Simulation summary

## slab model of the monoclinic Hf0.5Zr0.5O2 (001) surface (P21/c, free-standing, 6 cation layers), Hf and Zr in alternate planes, 2×1 cell, bare, doped with 1 La for Hf and 1 F for O per 53 Å² cell, dopants in the middle layers
LDA on r2SCAN+rVV10 geometries results
remark: not checked against measurements
solution energy (taking up hexagonal La2O3 and HF and giving off monoclinic HfO2 and H2O): -0.716 eV per La

## slab model of the monoclinic ZrO2 (001) surface (P21/c, free-standing, 6 cation layers), 2×1 lateral cell (54 Å²), no adsorbates, 1 substitutional La at Zr sites and 1 H_i, dopants in the film centre
LDA on r2SCAN+rVV10 geometries results
remark: not checked against measurements
solution energy (taking up hexagonal La2O3 and H2O and giving off monoclinic ZrO2): -0.174 eV per La
magnitude of the change on doping in the vacuum-level step: 0.15 eV